Simulation summary

Formula  Space group  Functional  Result  measured
CsNdHgTe3  Cmcm  r2SCAN+rVV10  density ρ 6.28 g/cm3; energy above the convex hull of competing phases -32 meV atom⁻¹  -
L21 Cu2ZrIn  -  DFT-r2SCAN  density ρ 8.50 g/cm3; energy above the convex hull of competing phases -27 meV atom⁻¹; cohesive energy (E_coh) 4.25 eV atom⁻¹; electronic DOS g(EF) 0.32 per eV per atom  -
Mn5Fe5Ga2  C2/m  DFT-r2SCAN  density ρ 7.36 g/cm3; energy above the convex hull of competing phases 103 meV atom⁻¹; cohesive energy (E_coh) 3.77 eV atom⁻¹; electronic DOS g(EF) 0.52 per eV per atom  -
Sr4InO5  I4  r2SCAN+rVV10  density ρ 5.46 g/cm3; energy above the convex hull of competing phases 127 meV atom⁻¹; cohesive energy (E_coh) 5.11 eV atom⁻¹; electronic DOS g(EF) 0.13 per eV per atom  -
InGeSe3  P-31m  r2SCAN+rVV10  density ρ 5.50 g/cm3; energy above the convex hull of competing phases -41 meV atom⁻¹; cohesive energy (E_coh) 3.48 eV atom⁻¹  -
LN-type zinc metastannate  -  DFT-PBEsol  density ρ 6.84 g/cm3; energy above the convex hull of competing phases 30 meV atom⁻¹  -
D0a MoNi3  -  DFT-r2SCAN  density ρ 9.79 g/cm3; energy above the convex hull of competing phases -15 meV atom⁻¹; cohesive energy (E_coh) 4.95 eV atom⁻¹; electronic DOS g(EF) 0.75 per eV per atom  -
Th2Hg3Sn3  Pmmm  DFT-r2SCAN  density ρ 11.34 g/cm3; energy above the convex hull of competing phases 7 meV atom⁻¹; cohesive energy (E_coh) 3.28 eV atom⁻¹; electronic DOS g(EF) 0.55 per eV per atom  -
Sc3MgNi4  R-3m  DFT-r2SCAN  density ρ 5.41 g/cm3; energy above the convex hull of competing phases 31 meV atom⁻¹; cohesive energy (E_coh) 4.42 eV atom⁻¹; electronic DOS g(EF) 0.63 per eV per atom  -
Hg2SnSiAs4  I-4  DFT-HSE06  density ρ 6.71 g/cm3; energy above the convex hull of competing phases 14 meV atom⁻¹  -
PtZnGe  F-43m  DFT-r2SCAN  density ρ 10.68 g/cm3; energy above the convex hull of competing phases 31 meV atom⁻¹; cohesive energy (E_coh) 4.07 eV atom⁻¹; electronic DOS g(EF) 0.39 per eV per atom  -
K2Zn6O7  P42/mnm  DFT-r2SCAN  density ρ 4.96 g/cm3; energy above the convex hull of competing phases 6 meV atom⁻¹; cohesive energy (E_coh) 3.61 eV atom⁻¹  -
WCoSi  Pnma  DFT-r2SCAN  density ρ 12.13 g/cm3; energy above the convex hull of competing phases 85 meV atom⁻¹; cohesive energy (E_coh) 6.09 eV atom⁻¹; electronic DOS g(EF) 0.47 per eV per atom  -
Ti3Ta2C4  P-3m1  DFT-r2SCAN  density ρ 8.98 g/cm3; energy above the convex hull of competing phases 10 meV atom⁻¹; cohesive energy (E_coh) 7.62 eV atom⁻¹; electronic DOS g(EF) 0.20 per eV per atom  -
Ti5Si3B  P63/mcm  DFT-r2SCAN  density ρ 4.43 g/cm3; energy above the convex hull of competing phases 33 meV atom⁻¹; cohesive energy (E_coh) 5.67 eV atom⁻¹; electronic DOS g(EF) 0.70 per eV per atom  -
ZnIn2SnAs4  I-42m  DFT-r2SCAN  density ρ 5.51 g/cm3; energy above the convex hull of competing phases 7 meV atom⁻¹; cohesive energy (E_coh) 2.95 eV atom⁻¹  -
Ba2S3  I41md  r2SCAN+rVV10  density ρ 4.33 g/cm3; energy above the convex hull of competing phases 39 meV atom⁻¹; cohesive energy (E_coh) 4.69 eV atom⁻¹  density = 4.13 g/cm³ (single crystal, X-ray density, X-ray diffraction)
InGa3Te4  P63mc  DFT-r2SCAN  density ρ 5.22 g/cm3; energy above the convex hull of competing phases 18 meV atom⁻¹; cohesive energy (E_coh) 2.94 eV atom⁻¹  -
Rh3Sb  Pmmn  DFT-r2SCAN  density ρ 11.77 g/cm3; energy above the convex hull of competing phases 79 meV atom⁻¹; cohesive energy (E_coh) 4.92 eV atom⁻¹; electronic DOS g(EF) 1.02 per eV per atom  -
Fe5GaGe2  Cmcm  DFT-r2SCAN  density ρ 7.91 g/cm3; energy above the convex hull of competing phases 108 meV atom⁻¹; cohesive energy (E_coh) 4.22 eV atom⁻¹; electronic DOS g(EF) 0.46 per eV per atom  -
SrFe2(SeO3)4  P2/m  r2SCAN+U  density ρ 4.26 g/cm3; energy above the convex hull of competing phases 5 meV atom⁻¹  -
Mg3TeO6 (magnesium orthotellurate)  R-3  DFT-r2SCAN  density ρ 4.50 g/cm3; energy above the convex hull of competing phases -50 meV atom⁻¹; cohesive energy (E_coh) 4.79 eV atom⁻¹  density = 4.45 g/cm³ (single crystal, X-ray density, X-ray diffraction)
PtAlGe  F-43m  DFT-r2SCAN  density ρ 9.40 g/cm3; energy above the convex hull of competing phases 55 meV atom⁻¹; cohesive energy (E_coh) 5.07 eV atom⁻¹; electronic DOS g(EF) 0.34 per eV per atom  -
Sr2Nb5O9  P4/mmm  DFT-r2SCAN  density ρ 6.28 g/cm3; energy above the convex hull of competing phases 17 meV atom⁻¹; cohesive energy (E_coh) 6.62 eV atom⁻¹; electronic DOS g(EF) 0.15 per eV per atom  -